Calculated properties

* CuGdOSe (100) (P4/nmm), d<sub>slab</sub> = 3.9 Å: DFT-PBEsol highest spin magnetic moment among all atomic sites 6.794 μ_B
* CrVMoO7 (P-1), Sn substituting for Cr, 1 in 4: HSE12s theoretical largest energy gap near the Fermi level 2.578 eV, theoretical electronic gap between occupied and empty levels 2.578 eV, total spin moment m<sub>s</sub> of the cell 10 μ_B, highest spin magnetic moment among all atomic sites 2.608 μ_B
* W6PtNi (P4/mmm), neutral Ni-on-Pt antisite, 32-atom cell: HSE12s N(E) within ~0.4 eV of E<sub>F</sub> 0.636 states/eV per atom
* La<sub>8</sub>As<sub>3</sub>P<sub>3</sub>N (R-3m), selenium on the phosphorus site, on 1 of 6 sublattice sites: DFT-PBEsol ΔE<sub>sub</sub> -1.07 eV
* ZnRh<sub>5</sub>W<sub>4</sub> (101) (P4/mmm), d<sub>slab</sub> = 10.9 Å: DFT-PBEsol N(E) within ~0.2 eV of E<sub>F</sub> 0.715 states/eV per atom
* Zn<sub>2</sub>Sr<sub>3</sub>Ba (110) (P4mm), d<sub>slab</sub> = 5.5 Å: HISS (remark: doubtful) N(E) within ~0.2 eV of E<sub>F</sub> 0.823 states/eV per atom
* Sn<sub>2</sub>TaZrSe<sub>8</sub> (P2/m), isolated sheet, 1L: HSE06+D3(BJ) (remark: doubtful) E<sub>vac</sub> − E<sub>F</sub> 5.48 eV
* SnLaSe (100) (P4/nmm), d<sub>slab</sub> = 8.4 Å: DFT (LDA) E<sub>vac</sub> − E<sub>F</sub> 4.29 eV
* AgCa<sub>2</sub>Si<sub>3</sub> (Fmmm), palladium on the silver site, on 1 of 4 sublattice sites: DFT (LDA) N(E) within ~0.4 eV of E<sub>F</sub> 0.270 states/eV per atom
* Pt<sub>12</sub>CrV<sub>3</sub> (Im-3m): DFT-PBEsol formation energy -0.41 eV/atom
* HgKRbTe (F-43m), lithium on the potassium site, on 1 of 8 sublattice sites: M06-SX theoretical largest energy gap near the Fermi level 2.310 eV, theoretical electronic gap between occupied and empty levels 2.310 eV
* Ta2WSn (Ama2): rSCAN (remark: doubtful: it includes the strain energy of another functional's geometry) formation energy 0.00 eV/atom
* CoAu2CuSn4 (P2/m), Cd substituting for Cu, 1 in 4: optB88-vdW N(E) within ~0.4 eV of E<sub>F</sub> 0.515 states/eV per atom
* Al<sub>3</sub>MnLa (Pm-3m), neutral aluminum-on-lanthanum antisite, simulation box of 40 atoms: DFT (r2SCAN) mean radial shift ⟨Δr⟩ of the defect's first neighbours (negative if inward) -0.183 angstrom, maximum atomic displacement in the host lattice 0.183 angstrom
* Sn<sub>5</sub>Ge<sub>2</sub>Si<sub>3</sub> (Imm2), neutral vacancy on the germanium sublattice (site 1 of 2), 30 atoms per supercell, pure elements as reference: DFT (r2SCAN) E<sub>form</sub> 0.65 eV
* K2PtI2Br2 (Cmmm): B3LYP theoretical bandgap 2.51 eV